Calculated properties

When RhCu3(100) in No. 139 (7.3 Å film) is calculated with vdW-DF3-opt1, the electron work function is 5.0 eV.
We ran r2SCAN+SOC on Pd2AuGa2 in No. 127 and found that its DOS within ~0.2 eV of E_F is 0.281 states/eV per atom.
When Ti4BiN2S in No. 187 is calculated with BEEF-vdW (remark: doubtful: it includes the strain energy of another functional's geometry), the formation energy per atom is -1.2 eV per atom.
When Hf4SnC2Se in No. 187 is calculated with r2SCAN+SOC, the DOS within ~0.4 eV of E_F is 0.280 states/eV per atom.
When YRu4Sn6 in No. 121 is calculated with HSE06, the calculated electronic band gap is 0.0 eV.
We ran PBEsol+DMFT on W on the Cr site (WCr) in LaCrFeP2 in No. 119 (1 in 5) and found that its maximum long-time d-shell magnetic moment in the paramagnetic phase is 1.293 Bohr magnetons and its maximum instantaneous local moment of a d shell is 2.301 Bohr magnetons.
We ran r²SCAN on the (110) surface of Pb2Ti3O8 in C2/m (5.3 Å film) and found that its IP is 5.8 eV.
We ran PBEsol on the (11-20) surface of Ru3Ir3Co in R3m (5.3 Å film) and found that its avg. NN distance r_NN is 2.485 Å, its slab thickness between the outermost nuclei is 3.711 Å and its minimum atomic pair distance r_min is 2.410 Å.
When the (010) surface of Sc2IrCoGa4 in Amm2 (10.2 Å film) is calculated with HISS, the DOS within ~0.2 eV of E_F is 0.522 states/eV per atom.
We ran PBEsol on PdNiAuIn2 in P3m1 and found that its calculated electronic band gap is 0.0 eV.
When Mn on the vanadium site (Mn_V) in V2MoB6 in No. 191 (1 in 6) is calculated with MACE-MPA-0 (machine-learned potential), the substitution energy is 1.2 eV.
When a two-dimensional structure of BiSb5SeTe8 in No. 8 (2 layers) is calculated with r2SCAN+rVV10 (remark: doubtful), the IP is 4.9 eV.
We ran PBEsol on ordered Mg0.4Cd0.6Te(100) in No. 44 (9.2 Å film) and found that its surface energy per unit area is 0.3 J/m².
When Cs2PtCl2Br2 in Pmm2 is calculated with PBEsol, the ε_∞ (isotropic average) is 2.874 and the n_∞ (orientational average) is 1.695.
We ran MS1 on Hf2TaRu(110) in No. 123 (11.3 Å film) and found that its DOS within ~0.2 eV of E_F is 0.912 states/eV per atom.
When Y4Co3NiSn2 in No. 8 is calculated with PET-OMat-S (machine-learned potential), the arithmetic mean of the Voigt and Reuss shear moduli is 35.50 GPa, the VRH-averaged elastic modulus E is 92.72 GPa, the highest Gamma-point phonon wavenumber of the calculated cell is 240.1 cm⁻¹, the Y2Ni2Sn–Y2Co2Sn mixing energy (Cmmm endmembers as reference) is 11.93 meV per atom, the ν_VRH is 0.306 and the polycrystalline P-wave velocity is 4.329 km s⁻¹.
We ran MACE-MPA-0 (machine-learned potential) on a neutral Ga monovacancy (VGa) in UPdGa in No. 157 (27-atom cell, from the pure elements) and found that its formation energy is 2.0 eV.
We ran HSE06 on neutral Rh on the Ta site (RhTa) in TaRh2Ga in No. 123 (32-atom cell) and found that its DOS within ~0.4 eV of E_F is 0.321 states/eV per atom.
When MgCd2S2Se in No. 44 is calculated with HISS, the calculated E_g^dir is 2.818 eV.
We ran PBEsol on SnTe2 in No. 164 and found that its DOS within ~0.2 eV of E_F is 0.544 states/eV per atom and its mean carrier speed at the Fermi energy is 9.247 10⁵ m/s.
We ran HSE06 on neutral Ti on the Ga site (TiGa) in Ti2Ni2Ga in No. 127 (30-atom cell, from the pure elements) (remark: doubtful: it includes the strain energy of another functional's geometry) and found that its formation energy is 1.6 eV.
We ran rev-vdW-DF2 on Al2InGaTeSe3 in No. 6 and found that its volume is 28 Å^3/atom.
We ran rev-vdW-DF2 on Zn on the In site (ZnIn) (site 4 of 4) in In4Au3SnBi in No. 156 (1 in 16) (remark: doubtful: it includes the strain energy of another functional's geometry) and found that its substitution energy is 0.2 eV.
When Y6Ir3Co2NiZn3 in No. 44 is calculated with PBEsol, the DOS within ~0.4 eV of E_F is 0.691 states/eV per atom and the Y2IrCoZn–Y2IrNiZn mixing energy (Imm2 endmembers as reference) is 0.433 meV per atom.